1. Cu2FeSnSe4 (Fmm2, orthorhombic), -1.6% biaxial strain parallel to (100): DFT (PBE) lattice constant a 8.261 Å, lattice constant b 8.025 Å, lattice constant c 11.17 Å, density 5.540 g/cm³, mean distance to the nearest neighbour 2.434 Å, shortest distance from Se to its first shell of neighbours 2.397 Å [lab value: unstrained Cu2FeSnSe4 (tetragonal, I-42m): density = 5.63 g/cm³ (calculated from X-ray cell)]